Simulation summary

When intermetallic YSc4 (I4/mmm, No. 139) is calculated with r2SCAN meta-GGA, the colour CIELAB (L*) is 74, the colour CIELAB (a*) is 2, the colour CIELAB (b*) is 4 and the colour CIELAB (C*) is 4. When intermetallic Sr2CaPt4Zn3 (P-4m2, No. 115) is calculated with r2SCAN meta-GGA, the volume is 20.9 Å³ per atom. When Ca2Rh4Sn3 (Cmce) is calculated with r2SCAN meta-GGA, the mean Bader charge (Ca) is 1.38 e, the mean Bader charge (Rh) is -0.91 e and the mean Bader charge (Sn) is 0.29 e. When intermetallic V4CrAl3 (Pmmm, No. 47) is calculated with r2SCAN meta-GGA, the plasma frequency is 2.39 eV, the rms Fermi velocity is 2.23 ×10⁵ m/s, the resistivity times mean free path is 21.3 ×10⁻¹⁶ Ω m², the lowest plasma frequency is 1.41 eV, the highest plasma frequency is 2.79 eV and the resistivity times mean free path along best axis is 15.9 ×10⁻¹⁶ Ω m². We ran r2SCAN meta-GGA on intermetallic Mn3Ni2Pt3 (Immm, No. 71) and found that its mean Bader basin volume (Mn) is 10.2 Å³, its mean Bader basin volume (Ni) is 11.4 Å³ and its mean Bader basin volume (Pt) is 18.6 Å³. We ran r2SCAN meta-GGA on intermetallic CoGa4 (R-3m, No. 166) and found that its permittivity at 633 nm (ε1) is -0.90 and its permittivity at 633 nm (ε2) is 33. We ran r2SCAN meta-GGA on Cr2Fe2GeMn2Si (P-4m2, No. 115) and found that its states at the Fermi level per eV per atom of its element (Cr 3d) is 0.78, its states at the Fermi level per eV per atom of its element (Mn 3d) is 0.56, its states at the Fermi level per eV per atom of its element (Fe 3d) is 0.96, its states at the Fermi level per eV per atom of its element (Ge 4s) is 0.041, its states at the Fermi level per eV per atom of its element (Ge 4p) is 0.14 and its states at the Fermi level per eV per atom of its element (Si 3p) is 0.30. We ran r2SCAN meta-GGA on Ca2Pd3InGe4 (P-4m2) and found that its wavelength (dip in reflectance) is 460 nm and its reflectance (dip in reflectance) is 36 %. We ran r2SCAN shifted to the HSE06 gap on columbite titania and found that its onset of direct absorption at 1 per μm is 4.26 eV, its computed onset above band gap is 0.07 eV, its onset of direct absorption at 10 per μm is 4.46 eV, its direct absorption at 589 nm is 0.00 per μm and its efficiency of an ideal solar cell 0.5 μm thick by direct absorption is 0.0 %. We ran r2SCAN meta-GGA on Ti10AuSn6 (P-31m) and found that its magnetisation is 0.19 T and its spin polarisation at Fermi level is -9 %. When the copper chromium fluoride Cu3CrF8 (C2, No. 5) is calculated with r2SCAN+U, the site moments (Cr) is 2.38 μB. When the calcium gallium germanide Ca3Ga3Ge2 (Cmcm, No. 63) is calculated with r2SCAN meta-GGA, the electrons per atom (filled shells, Ge 4p) is 3.4 and the band centre from the Fermi level (filled shells, Ge 4p) is -3.00 eV. We ran r2SCAN meta-GGA on the magnesium iron boride MgFe22B6 (Fm-3m, No. 225) and found that its states at the Fermi level is 0.61 per eV per atom. When the lanthanum nickel copper germanide La2Ni3CuGe4 (P-4m2, No. 115) is calculated with r2SCAN meta-GGA, the reflectance (450 nm) is 39 %, the reflectance (550 nm) is 44 %, the reflectance (633 nm) is 43 % and the reflectance (650 nm) is 45 %. We ran r2SCAN meta-GGA on intermetallic NiPdGaAl (F-43m, No. 216) and found that its interband ε2 (3 eV) is 14 and its interband ε2 (5 eV) is 7.5. We ran HSE06 hybrid DFT on the calcium tin selenide Ca2SnSe3 (Immm, No. 71) and found that its computed band gap is 1.68 eV.